Simulation summary

| Compound | Symmetry | Case | Method | Remark | Local spin population from Voronoi analysis [electrons] |
|---|---|---|---|---|---|
| 4H-SiC | - | manganese replacing silicon, 4H polytype, charge -2, spin 5/2, on the hexagonal site of Si, about C3v symmetry, nucleus: Mn with 4 C at 2.06 to 2.07 Å, part of the defect and with the most spin | r2SCAN on HSE06 geometries | - | 4.185 |
| diamond cubic Si | Fd-3m | Co on Si's site, charge -1, spin 1, about Cs symmetry, nucleus: Si with 1 Co at 2.31 Å and 3 Si at 2.34 to 2.35 Å, 2.31 Å from the atom with the most spin | r2SCAN on HSE06 geometries | - | 0.096 |
| α-quartz SiO2 | - | copper replacing silicon, charge -2, spin 1/2, about C2 symmetry, nucleus: Si with 4 O at 1.59 to 1.62 Å, 5.94 Å from the atom with the most spin, mean of 2 alike | HSE06 hybrid DFT | - | 0.000 |
| monoclinic HfO2 | - | missing hafnium atom, charge -3, spin 1/2, about C1 symmetry, nucleus: Hf with 7 O at 1.95 to 2.28 Å, 4.65 Å from the atom with the most spin | DD-PBE0 on HSE06 geometries | this charge is never the stable one | 0.000 |
| beta-Si3N4 | - | sulfur replacing nitrogen, charge -2, spin 1/2, on the N site with 3 Si at a mean 1.74 Å, about C1 symmetry, nucleus: Si with 3 N at 1.77 to 1.85 Å and 1 Si at 2.44 Å, 3.03 Å from the atom with the most spin | r2SCAN on HSE06 geometries | this charge is never the stable one | 0.079 |